Computed values

At the PBEsol level, the (100) facet of tetragonal Co2 Ni1 W1 in I4/mmm (7.2 Å film) shows a work function of 4.91 eV.
At the PBEsol level, tetragonal Br2 H1 K1 in I4/mcm shows a shear modulus (Hill average) of 7.21 GPa, a Young's modulus (Hill average) of 18.29 GPa, an elastic constant C11 of 26.25 GPa, an elastic constant C12 of 13.67 GPa, an elastic constant C13 of 6.75 GPa and an elastic constant C33 of 17.07 GPa.
At the LDA level, the (10-10) facet of hexagonal Rh2 Sr1 in P63/mmc (9.3 Å film) (remark: doubtful: it includes the strain energy of another functional's geometry) shows a surface energy of 1.56 J/m2.
According to PBEsol, a N dopant on an O site (next to 2 Sc and 1 W) in orthorhombic Bi1 O8 Sc2 W1 in Cmmm (1 in 16) has a substitution energy of 4.96 eV.
At the SevenNet-l3i5 (machine-learned potential) level, neutral Mg on the Zn site (site 1 of 2) in orthorhombic Mg1 Te3 Zn2 in Cmc21 (24-atom cell, from the pure elements) shows a formation energy of -0.76 eV.
According to BEEF-vdW, MnFe7 in I4/mmm (remark: doubtful: it includes the strain energy of another functional's geometry) has a formation energy of 0.06 eV/atom.
According to HISS, the (010) surface of TmSeO3Cl in Pnma (6.9 Å film) has a calculated band gap of 5.35 eV.
According to PBEsol, the (010) surface of Ga3Al2N2P3 in Cm (7.1 Å film) has an electron affinity of 3.88 eV.